With DFT-r2SCAN, we obtain for SrCo7Si3 (P4/nmm) (remark: the magnetic order is undecided) a magnetic moment of 0.00 μB/atom.
Calculations on Ti6Sn2H (I4/mmm) with DFT-r2SCAN yield a bulk modulus of 115 GPa.
With DFT-r2SCAN, we obtain for Ba3SnS5 (P4/ncc) a volume of 29.3 Å³/atom.
Calculations on ScTi6Ru7 (R-3) with DFT-r2SCAN yield a mean energy of a set of vacancies of 2.93 eV.
With DFT-r2SCAN, we obtain for a LaNiGa7(110) slab (Cmcm) (no spin) a surface energy of 0.85 J/m2.
With DFT-r2SCAN, we obtain for SnIrBr5 (P2_12_12_1) (no spin) a computed band gap of 1.95 eV.
Calculations on Li3Mg22ZrGe13 (R3) with DFT-r2SCAN yield a density of 3.17 g/cm³, an energy above competing phases of 26 meV/atom, a cohesive energy of 2.88 eV/atom and a states at Fermi level of 0.25 per eV per atom.
Calculations on PbTiSnO6 (P21/c) with r²SCAN+rVV10 yield a magnetic moment of 0.00 μB/atom.